DFT results

formula	system	method	remark	log10 of the rate constant from the adsorbed state in s⁻¹ at 250 °C
TiN(111), with a full layer of O in the places of the next N, and H on one O in three, carrying the product of O-H* + Ru(tmm)(CO)3 → O-Ru(CO)3(tmm·H)*	reaction Ru(CO)3(tmm·H)* + H2 → RuH(CO)3(tmm·H)* + H* (with that H on an atom that held the fragment), 0.93 nm² cell, gas at 10 Pa	transition-state theory on r²SCAN+rVV10	not checked against measurements; from a constrained structure, not a true saddle; the precursor's own reaction is doubtful; the reference surface relaxed to a lower form; with estimated vibrations	6.7
amorphous HfO2 with 6.7 OH per nm²	reaction O-[C3H9Si]* + HfCp(OMe)3 → O-Hf(C5H5)(OMe)2* + [C3H9Si]OMe (HfCp(OMe)3 = (cyclopentadienyl)trimethoxohafnium) at a full inhibitor layer of (dimethylamino)trimethylsilane (bound by SiMe3(NMe2) + H* → SiC3H9* + C2H7N; 2.5 per nm²), less one molecule per cell,, 1.19 nm² cell, gas at 10 Pa	transition-state theory on rev-vdW-DF2//r²SCAN+rVV10	not checked against measurements; from a constrained structure, not a true saddle; one patch of a glass that a learned potential made; with estimated vibrations	0.4
clean (0001) facet of Ru	reaction [C4H6O2]H* + RuO4 → [C4H6O2]ORuO2(OH)* at a full inhibitor layer of butanoic acid (bound by nPrCOOH → C4H7O2* + ½ H2; 6.3 per nm²), less one molecule per cell,, 1.57 nm² cell, gas at 10 Pa	transition-state theory on optB88-vdW//r²SCAN+rVV10	not checked against measurements; an unconfirmed saddle; the adsorbed precursor is ionized, so this holds only at about one per cell; with estimated vibrations	-3.6
a-Al2O3 (7.2 OH/nm²)	reaction O-H* + Ru(EtCp)(dmpd) → O-Ru(dmpd)* + EtCpH (Ru(EtCp)(dmpd) = (2,4-dimethylpentadienyl)(ethylcyclopentadienyl)ruthenium), 1.11 nm² cell, gas at 10 Pa	transition-state theory on HSE06-D3(BJ)//r²SCAN+rVV10	r2SCAN+rVV10 missed its lab check on sticking probabilities; crowded by its periodic images; one patch of a glass that a learned potential made; the slab has a lower form	-5.4
amorphous SiO2 with 4.1 OH per nm²	reaction O-H* + CoCp(CO)2 → O-Co(CO)2* + CpH (CoCp(CO)2 = dicarbonyl(cyclopentadienyl)cobalt) at a full inhibitor layer of acetic acid (bound by AcOH + OH* → C2H3O2* + H2O; 3.4 per nm²), 1.45 nm² cell, gas at 10 Pa	transition-state theory on ωB97M-V//r²SCAN+rVV10	not checked against measurements; from a constrained structure, not a true saddle; one patch of a glass that a learned potential made; the slab has a lower form; with estimated vibrations	-16.7
bare Cu(111)	reaction [C8H17O3P]H* + HfCp(NMe2)3 → [C8H17O3P]Hf(C5H5)(NMe2)2* + HNMe2 (HfCp(NMe2)3 = (cyclopentadienyl)tris(dimethylamido)hafnium) at a full inhibitor layer of octylphosphonic acid (bound by OctPO3H2 → PC8H18O3* + ½ H2; 5.4 per nm²), 1.48 nm² cell, gas at 10 Pa	transition-state theory on rev-vdW-DF2//r²SCAN+rVV10	not checked against measurements; from a constrained structure, not a true saddle; with estimated vibrations	-94.6
bare W(110)	reaction [C2H5O]* + Mo(cht)(CO)3 → [C2H5O]Mo(cht)(CO)2* + CO (Mo(cht)(CO)3 = tricarbonyl(cycloheptatriene)molybdenum) at a full inhibitor layer of ethanol (bound by EtOH → C2H5O* + ½ H2; 6.7 per nm²), 1.48 nm² cell, gas at 10 Pa	transition-state theory on rev-vdW-DF2//r²SCAN+rVV10	not checked against measurements; from a constrained structure, not a true saddle; with estimated vibrations	-35.5
amorphous Si2N2O slab bearing NH2 (1.7 nm⁻²), OH (3.4 nm⁻²) and NH (3.4 nm⁻²)	reaction O-H* + Ru(EtCp)2 → O-Ru(EtCp)* + EtCpH (Ru(EtCp)2 = bis(ethylcyclopentadienyl)ruthenium) at a full inhibitor layer of (dimethylamino)trimethylsilane (bound by SiMe3(NMe2) + H* → SiC3H9* + C2H7N; 2.5 per nm²), 1.18 nm² cell, gas at 10 Pa	transition-state theory on rev-vdW-DF2//r²SCAN+rVV10	not checked against measurements; from a constrained structure, not a true saddle; its edge-sharing tetrahedra may be unusually reactive; one patch of a glass that a learned potential made; the slab has a lower form; with estimated vibrations	-34.9